Within PBEsol, diffusion of the pair of substitutional S and a vacancy on Ni sites in bulk MnP-type NiSi (remark: not checked against measurements) is found to have an activation energy for migration of 1.97 eV.

an Sn atom inserted into amorphous HfO<sub>2</sub> (charge +1, Fermi level at mid-gap, mean over cells' lowest sites) was studied in DD-PBE0 on r2SCAN geometries (remark: not checked against measurements; a learned potential made the glass; an electronic state is unsure; the glass settled further in some cells), where its E<sub>sol</sub> (ref. free Sn atom) equals -1.38 eV.

Within ωB97M-V//ωB97X-D3(BJ), the gas-phase ligand exchange Ta((CH3)3CN)(N(CH3)2)3 + BCl3 → Ta((CH3)3CN)(N(CH3)2)2Cl + BCl2N(CH3)2 (remark: not checked against measurements) is found to have a ΔH<sub>TS</sub> (298 K, singlet, step 2 of 2, vs. separated reactants) of -146.6 kJ/mol.

Within binary-encounter-Bethe (BEB) theory on G0W0 levels//ωB97X-D3(BJ), gaseous IrCl2Br (name: bromodichloroiridium) (remark: not checked against measurements) is found to have a maximum of the total ionization cross section σ<sub>ion</sub>(E) for electron collisions of 17.2 Å² and an energy of the electron-impact ionisation cross-section maximum of 68 eV.

A C atom (bonded to 3 H and C) of intact adsorbed acetic acid on bare Cu2O(111) (coverage 0.81 per nm²) was studied in r2SCAN on r2SCAN+rVV10 geometries (remark: another termination may be more stable; the surface is metastable, as it has a lower form; includes a rearrangement of the slab), where its C Bader charge (ground state) equals 0.03 e.

Within harmonic transition-state theory on rev-vdW-DF2, the loss of one H atom from adsorbed CH<sub>3</sub>CH<sub>2</sub>I to the Ru(0001) surface, leaving CH<sub>2</sub>CH<sub>2</sub>I* and H*, at a PF<sub>3</sub> precoverage of 2.9 per nm² (1.02 nm² cell) (remark: this method missed its lab check on clean surfaces' barriers; an adsorbed state may be short-lived) is found to have a log10(k<sub>rev</sub>/s⁻¹) at 300 °C, per site at unit coverages of 4.6.

Ti at the B position in boron nitride in F-43m, cubic (charge 0, spin 1/2, about D2d symmetry, nucleus: B with 4 N at 1.53 to 1.58 Å, 2.61 Å from the atom with the most spin, mean of 4 alike) was studied in r2SCAN on HSE06 geometries, where its ¹¹B quadrupolar coupling constant C<sub>Q</sub> equals 0.32 MHz and its N↑ − N↓ in the atom's Voronoi cell equals 0.002 electrons.

Within a mean-field microkinetic model on optB88-vdW//rev-vdW-DF2 (worse than guessing on published processes), thermal ALD of RuAl on Al-terminated RuAl(100) from Ru(EtCp)2, then Al(N(CH3)2)3, then H2 (doses: 10 Pa for 2 s then 100 Pa for 10 s then 100 Pa for 10 s, with 5 s purges) (remark: this model missed its lab check; depends on steps whose barriers are unknown; the model has no sink for the precursor's carbon, so any that stays limits growth; the cycles deposit an excess of the co-reactant's metal, with solid C favoured; the co-reactant alone keeps depositing its own metal) is found to have a net growth per cycle (GPC) of Al at 400 °C of 3600 atoms/nm².

The reaction Al* + 3 F* + 3 H2O(g) → Al vacancy + Al(OH)3(g) + 3 HF(g) at a top Al atom (originally bonded to 5 F) on α-AlF3(01-12) at its fivefold site (1.92 nm² cell) was studied in ωB97M-V//r2SCAN+rVV10 (remark: r2SCAN+rVV10 missed its lab check on which materials etch), where its overall reaction energy per atom removed equals 6.86 eV.

An O atom (bonded to 2 Ga and 2 Zn; 3.59 Å from the defect) at an O vacancy (charge 0; the missing O was bonded to 1 Ga and 2 Zn; nearest metals Zn at 1.4 Å, Ga at 1.7 Å, Zn at 1.9 Å, Ga at 3.1 Å and Ga at 3.4 Å) in amorphous gallium zinc oxide with an atomic Ga:Zn ratio of 1:1 was studied in r²SCAN (remark: such values missed their lab check; a learned potential made the glass), where its ¹⁷O quadrupole coupling C_Q (eQV_zz/h) equals 2.45 MHz and its η<sub>Q</sub> equals 0.41.

Sc at the Zr position in HZO in P-1, triclinic (an ordered alloy, with the pure elements as reservoirs) was studied in rev-vdW-DF2 with HSE06 band edges (remark: not checked against measurements), where its defect formation energy with E<sub>F</sub> halfway between the VBM and CBM equals 0.69 eV and its lowest-formation-energy charge state at midgap equals -1 e.

ZrCl4 adsorbed on bare Re(0001) (coverage 0.95 per nm², intact) was studied in r2SCAN+rVV10, where its E<sub>def</sub>,surf equals 0.29 eV, its ΔE<sub>def</sub> of the adsorbate equals 2.78 eV, its interaction term of the adsorption energy, with adsorbate and surface in their deformed geometries equals -5.94 eV, its nonlocal dispersion contribution to the adsorption energy equals -0.90 eV, its ΔZPVE upon adsorption equals 0.01 eV and its highest normal-mode wavenumber of the adsorbate in the harmonic approximation equals 302 cm-1.

gaseous MoCl5(hmds) (name: (bis(trimethylsilyl)amido)pentachloromolybdenum) was studied in binary-encounter-Bethe (BEB) theory on G0W0 levels//ωB97X-D3(BJ) (remark: not checked against measurements), where its electron-impact ionisation rate coefficient for Maxwellian electrons at kT = 2 eV equals 1.2e-15 m³/s, its electron-impact ionisation rate coefficient for Maxwellian electrons at kT = 3 eV equals 1.1e-14 m³/s, its electron-impact ionisation rate coefficient for Maxwellian electrons at kT = 5 eV equals 7.2e-14 m³/s and its electron-impact ionisation rate coefficient for Maxwellian electrons at kT = 10 eV equals 3.7e-13 m³/s.

An ordered alloy with Zr on 1 of 16 Cu sites in Cu in Fm-3m (neutral Cu15Zr cell of symmetry Fmmm, in tension along [110], other stresses relaxed) was studied in PBEsol (remark: not checked against measurements; earlier instabilities weren't tested), where its tensile σ<sub>ideal</sub> (first true-stress peak) equals 3.77 GPa, its engineering strain at the peak of the tensile stress–strain curve equals 6.2 % and its ideal tensile strength change (σ<sub>alloy</sub> − σ<sub>host</sub>)/σ<sub>host</sub> equals -33.5 %.

Within HSE06, Hf on Si's site next to Hf on Si's site in alpha-quartz SiO2 in P3221 (charge +1, spin 1/2, about C1 symmetry, nucleus: Si with 4 O at 1.60 to 1.61 Å, 3.29 Å from the atom with the most spin) is found to have a N↑ − N↓ in the atom's Voronoi cell of 0.000 electrons.

Within r2SCAN+rVV10//rev-vdW-DF2, the TiCl<sub>4</sub>* → TiCl<sub>3</sub>* + Cl* step on Al-terminated Al<sub>3</sub>Ti(110) at a CH<sub>3</sub> precoverage of 7.1 nm⁻² (1.4 nm² cell) (remark: the same calculation in rev-vdW-DF2 missed its lab check on clean surfaces' barriers; the layer has a lower arrangement that the search missed; the surface itself rearranges; the layer rearranges into a higher form than its reference, and a lower one may exist; the search may have missed a lower arrangement of the layer; the layer is metastable; getting through the layer probably has a higher barrier; only an estimate, as no saddle converged) is found to have an intrinsic activation energy of the surface step, from the adsorbed reactant of 0.11 eV and a transition-state energy relative to the gas-phase reactant of -0.25 eV.

Within r2SCAN+rVV10, t-PbZr<sub>0.5</sub>Ti<sub>0.5</sub>O<sub>3</sub>(001) (space group P4mm) between TiN(001) electrodes in short circuit (16 cation planes thick, ending in (Zr,Ti)O2 below and PbO above, ordered alloy, rock-salt TiN strained to fit the film, abrupt single-domain model, polarized toward the top interface, at the interface that the polarization points away from) (remark: not checked against measurements; the electrode is strained by up to 5.5%) is found to have a number of contacts per unit area between film O and electrode Ti atoms of 12.6 per nm², a minimum distance between O in the film and Ti in the electrode of 2.00 Å, an average length of interfacial contacts between O atoms of the film and Ti atoms of the electrode of 2.01 Å, a number of contacts per unit area between film Zr and electrode N atoms of 3.1 per nm², a minimum distance between Zr in the film and N in the electrode of 2.36 Å and an average length of interfacial contacts between Zr atoms of the film and N atoms of the electrode of 2.36 Å.

The solute W on the (111) surface of Ir in Fm-3m (unreconstructed, with the B step (close-packed, with a triangular microfacet), on the vicinal (332) surface with terraces 12.5 Å wide, one W per 8.1 Å of step) was studied in RPBE on rescaled PBEsol geometries (remark: the same calculation in r2SCAN+rVV10 missed its lab check), where its terrace-to-step segregation energy (lowest-energy site on each, positive for enrichment at steps) equals 0.47 eV, its change in step formation energy per unit length when W moves from a terrace site to a step site equals -57 meV/Å, its base-10 logarithm of the occupation of the most favourable step site relative to the most favourable terrace site (dilute Boltzmann approximation, 25 °C) equals 8.0, its base-10 logarithm of the occupation of the most favourable step site relative to the most favourable terrace site (dilute Boltzmann approximation, 200 °C) equals 5.0 and its base-10 logarithm of the occupation of the most favourable step site relative to the most favourable terrace site (dilute Boltzmann approximation, 400 °C) equals 3.5.

An In atom (neighbours O at 2.07, 2.11, 2.19, 2.27, 2.28 and 2.33 Å; nearest metal Zn at 2.99 Å; 6.43 Å from the defect) at an O vacancy holding one H (charge 0; as H on metal; the missing O was bonded to 1 In, 2 Ga and 1 Zn; nearest metals Ga at 1.8 Å, Zn at 2.1 Å, In at 2.3 Å, Ga at 2.4 Å and In at 3.3 Å) in amorphous-phase InGaZnO<sub>4</sub> was studied in r²SCAN (remark: a learned potential made the glass; it may ionize in a larger cell; this form is never the stable one in HSE06), where its N<sub>s</sub>↑ − N<sub>s</sub>↓ in the atom's PAW sphere equals 0.003 electrons, its α minus β p-electron population in the atom's PAW sphere equals 0.000 electrons and its n<sub>d</sub>↑ − n<sub>d</sub>↓ in the atom's PAW sphere equals 0.000 electrons.

polar orthorhombic (Pca21) Hf0.25Zr0.75O2 with La on 12.5% of the cation sites and compensating vacancies on 3.12% of the O sites (stress-free, one quasi-random Zr21Hf7La4O62 cell, single domain, axis 1 the long one and 3 along the polarization as counted from fluorite) was studied in LDA (remark: not checked against measurements; the polar phase is strongly distorted), where its piezoelectric coefficient d<sub>33</sub> equals -1.3 pm/V, its piezoelectric coefficient d<sub>31</sub> equals 3.0 pm/V, its piezoelectric coefficient d<sub>32</sub> equals -1.8 pm/V, its piezoelectric coefficient d<sub>15</sub> equals 3.7 pm/V, its piezoelectric coefficient d<sub>24</sub> equals 12.2 pm/V and its clamped-film piezoelectric coefficient d33,f along c equals -1.04 pm/V.

In_6/TiO<sub>2</sub>(110) (rutile, clean surface) (unreacted with the surface) was studied in PBEsol (remark: the same calculation in r2SCAN+rVV10 missed its lab check; a larger cell may hold a lower, longer shape; depends on the slab's thickness; the flat form isn't level), where its heaped or upright minus flat-lying energy difference equals -0.04 eV.

Within r2SCAN+rVV10 with HSE06 band edges, Er at the Pb position in galena (lead sulfide) in Fm-3m, cubic (remark: a further charge may be stable; this method missed its lab check) is found to have an upper limit of the stable charge-state range of 1 e and a lowest stable charge state of 0.00 e.

Within binary-encounter-Bethe (BEB) theory on G0W0 levels//ωB97X-D3(BJ), gaseous Ni(CO)2(OH2) (name: aquadicarbonylnickel) (remark: not checked against measurements) is found to have an electron-impact ionisation rate coefficient for Maxwellian electrons at kT = 2 eV of 7.8e-16 m³/s, an electron-impact ionisation rate coefficient for Maxwellian electrons at kT = 3 eV of 4e-15 m³/s, an electron-impact ionisation rate coefficient for Maxwellian electrons at kT = 5 eV of 1.9e-14 m³/s and an electron-impact ionisation rate coefficient for Maxwellian electrons at kT = 10 eV of 8.9e-14 m³/s.

An In atom (bonded to 5 O at 2.05 to 2.19 Å) in In-Ga-Zn oxide (amorphous, 1:4:1 metal atomic ratio) (defect-free, quenched sample 7) was studied in r²SCAN (remark: such values missed their lab check, which had only other elements; a learned potential made the glass), where its quadrupole coupling constant C_Q of ¹¹⁵In equals -137 MHz and its η<sub>Q</sub> equals 0.69.